Compound & Symmetry & Case & lab value & Method & Remark & Effective mass of electrons [mₑ] \\
\hline
CsNaF2 & P4/mmm & - & - & revPBE & - & 0.54 \\
trigonal LaO₆Sc₂Y & P3̄m1, no. 164 & biaxial ε_∥ = +3%, (101̄0) plane & - & mBJ & - & 1.18 \\
PbTiO3 & Amm2 & on the lattice of BaTiO3 & - & GLLB-SC & - & 1.09 \\
cubic Cd₄S₃Se & P4̄3m, no. 215 & +2% [110] uniaxial strain & - & GLLB-SC & - & 0.14 \\
MgZnO2 & Cm & - & - & r²SCAN & - & 0.31 \\
monoclinic HfO₆Zr₂ & C2, no. 5 & +1.2% [100] uniaxial strain & - & r²SCAN+rVV10 & - & 0.62 \\
BaSnZr2O6 & I-42m & - & - & GGA-PBEsol & doubtful & 0.55 \\
monoclinic O₁₀P₄SbTa & Pc, no. 7 & biaxial ε_∥ = -0.5%, (010) plane & - & GGA-PBE & - & 2.05 \\
orthorhombic GeSe₂Sn & Pmc2₁, no. 26 & +2% [100] uniaxial strain & - & GGA-PBE & doubtful & 0.22 \\
rhombohedral AlGa₂InO₆ & R3, no. 146 & - & - & PBEsol+D3(BJ) & - & 0.24 \\
SrPbHf2O6 & P4/mmm & - & - & GGA-PBEsol & doubtful & 0.46 \\
triclinic O₂Si & P1, no. 1 & biaxial ε_∥ = -2%, (001) plane & O2Si (amorphous): electron mass 0.5 m_e (film, tunnelling effective mass, thermally grown thin oxide, Fowler-Nordheim tunnelling) & GGA-PBEsol & - & 0.58 \\